* amorphous Ta2O5, interstitial O, mean over sites, Fermi level at the valence band's top, against O2 molecules: HSE06 (remark: this method failed its lab check; a learned potential made the glass) formation energy in charge state +1 -0.71 eV, formation energy in charge state 0 1.14 eV, formation energy in charge state -1 3.58 eV, formation energy in charge state -2 5.19 eV
* amorphous Sc2O3, Al on Sc's site, mean over sites, Fermi level at the valence band's top, against fcc Al and hcp Sc: r2SCAN (remark: the same calculation in HSE06 failed its lab check; a learned potential made the glass) formation energy in charge state +1 1.46 eV, formation energy in charge state 0 1.77 eV, formation energy in charge state -1 5.90 eV